Task: estimate the PBEsol result for Co2NiAgAl4 in Pmmm.
Answer: longest Al–neighbour distance in the first coordination sphere 3.043 angstrom

Q: What does HSEsol give for Co2RuO4 in Imma?
A: The theoretical bandgap is 0.00 eV.

Q: What does PW91 give for Ta2NbMoCo8 in P3m1 (remark: doubtful: it includes the strain energy of another functional's geometry)?
A: The formation enthalpy is -0.15 eV per atom.

Q: What does PBE+D3(BJ) give for SnTaS2Se2 in P3m1?
A: The atomic volume is 21.4 Å^3/atom.

Q: What does r2SCAN give for SnS2O6 in Pa-3?
A: The formation enthalpy is -1.40 eV per atom.

Task: estimate the PBEsol result for TaWCo4 in P-6m2.
Answer: theoretical bandgap 0.00 eV

Q: What does PBE give for AuCuSn8 in C222 (-0.8% uniaxial strain parallel to [010])?
A: The atomic volume is 25.4 Å^3/atom.

Task: estimate the GFN1-xTB (tight binding) result for Ge2Si in C2/m (at 8 GPa) (remark: without LO-TO splitting).
Answer: maximum zone-center phonon frequency (no LO-TO splitting) 456 1/cm